First-principles data

Crystal & Space group & System & Functional & Remark & Resistivity at 300 K [μΩ cm] \\
\hline
TaZr2TiN4 & Pmm2 & - & GGA-PBEsol & - & 19.9 \\
TaPd6Sb & P4/mmm & - & r²SCAN & - & 35.2 \\
La2NiGe3 & Pmm2 & - & r²SCAN & - & 102.7 \\
TiTa2AlC2 & P63/mmc & - & GGA-PBEsol & - & 19.4 \\
Ti2CAs & R3m & - & r²SCAN & - & 34.7 \\
Nb6RhGa & Pm-3 & - & GGA-PBEsol & doubtful & 137.4 \\
GaRh3 & I4/mmm & - & r²SCAN & - & 28.9 \\
LuTiN2 & R-3m & lattice parameters set to YTiN2 values & r²SCAN & - & 28.0 \\
Sc3Ru2Cu & P4/mmm & lattice parameters set to Ti3Ru2Cu values & r²SCAN & - & 7.5 \\
Mg6IrAg2 & P-3m1 & lattice parameters set to Mg6IrRh2 values & r²SCAN & - & 6.4 \\
TiCu2Ga & P4/mmm & - & GGA-PBEsol & - & 25.0 \\
WRh3 & Pm-3m & - & r²SCAN & - & 17.7 \\